First-principles data

ordered K₁.₅Na₀.₅SeO₃ (space group No. 164) was studied in r²SCAN, where its G equals 16.2 GPa, its tensile modulus equals 41.8 GPa, its Poisson's ratio equals 0.29, its crystallographic density D_x equals 3.12 g/cm3, its bulk modulus (K) equals 32.7 GPa and its A^U equals 0.68.